DFT results

Calculations on the (221) surface of L12 PdCu3 (Pm-3m) with DFT-PBEsol yield a surface energy γ of 1.8 J/m2.
With DFT-r2SCAN, we obtain for LaCuTe₂ (I4̄2d, #122) a net magnetization of 0.0 μB per atom.
With DFT-HSE06, we obtain for Rb2WO3(SeO3) (Pnma) a theoretical energy gap of 4.6 eV.
With r2SCAN+rVV10, we obtain for BeGaAsTe (R3m, #160) a theoretical energy gap of 1.3 eV.